Simulation summary

At the r²SCAN level, ThLaN$_2$I (P2$_1$/m) (at 2 GPa) shows a lowest q = 0 optical phonon frequency ν$_{opt}$ (minus sign if imaginary) of 42.75 cm⁻¹.
At the r²SCAN level, Nb$_2$Ca$_3$O$_8$ (R$\bar{3}$m) shows a lowest q = 0 optical phonon frequency ν$_{opt}$ (minus sign if imaginary) of -91.57 cm⁻¹.
At the GFN1-xTB (tight binding) level, Pb3ZnSe2Te2 (R3m) shows a lowest q = 0 optical phonon frequency ν$_{opt}$ (minus sign if imaginary) of 28.47 cm⁻¹.
At the GGA-PBEsol level, GaAu$_2$LuS$_4$ (I$\bar{4}$) shows a lowest q = 0 optical phonon frequency ν$_{opt}$ (minus sign if imaginary) of -37.39 cm⁻¹.
At the GGA-PBEsol level, NiSnO3 (R3c) (remark: not the ground state) shows a lowest q = 0 optical phonon frequency ν$_{opt}$ (minus sign if imaginary) of 152.6 cm⁻¹.
According to GGA-PBEsol, LaScCu2 (P4/mmm) has a lowest q = 0 optical phonon frequency ν$_{opt}$ (minus sign if imaginary) of 75.49 cm⁻¹.
At the r²SCAN level, Ta4Nb3 (P6/mmm) (-2.4% biaxial strain in the (0001) plane) shows a lowest q = 0 optical phonon frequency ν$_{opt}$ (minus sign if imaginary) of 89.13 cm⁻¹.
At the PET-OMAD-S (machine-learned potential) level, SnInAgHf (Pmmm) shows a lowest q = 0 optical phonon frequency ν$_{opt}$ (minus sign if imaginary) of 79.36 cm⁻¹.